Simulation summary

formula, space group, system, theory, remark, result
hydroxylated (001) surface of anatase TiO₂ with 4.7 terminal OH groups per nm², -, "Br atom (in Br3Ti; bonded to Ti; accepting an H bond from O) of the adsorbed product of the step O-H* + TiBr4 → O-TiBr3* + HBr, θ = 0.78 nm⁻²", PBEsol ΔSCF on r2SCAN+rVV10 geometries, not checked against measurements; the real surface's full reconstruction is left out; the product may have lower forms, core-level Br 3d5/2 binding-energy shift (relative to Br bonded to Ti in gaseous TiBr4) -1.45 eV
wurtzite ZnO, P63mc, "Ag on Zn's site next to a vacancy of Zn, net spin 1 μB at charge 0 and 0 μB at charge -1", HSE06 + one-dimensional multiphonon theory, "a lower electronic state was found; the carrier changes its orbital on the way; from an extrapolated curve; such values missed their lab check badly, and real capture can be far faster", direct multiphonon capture cross-section at 300 K (hole capture at charge -1) 2.2e-14 cm²; direct multiphonon capture cross-section at 150 K (hole capture at charge -1) 4.9e-14 cm²; direct multiphonon capture cross-section at 450 K (hole capture at charge -1) 1.3e-14 cm²; direct multiphonon capture coefficient at 300 K (hole capture at charge -1) 2e-07 cm³/s; activation energy of the capture cross-section near 300 K (hole capture at charge -1) -0.03 eV
"α-AlF₃(011̄2), five-coordinated site", -, "ligand transfer F* + BCl3 → Cl* + BFCl2, which hands Cl to a top Al atom (originally bonded to 5 F; already with 1 Cl in place of as many F), periodic surface cell, 1.92 nm² in area", RPBE//r2SCAN+rVV10, r2SCAN+rVV10 missed its lab check on barriers; no saddle was found; other bonds change too; the ligand ends on another atom, activation barrier (from the adsorbed state) -0.63 eV
isolated Al adatom on Ag(100), -, -, RPBE, the same calculation in r2SCAN+rVV10 missed its lab check on metal adatoms, adsorption energy from the free atom (negative if bound) -2.638 eV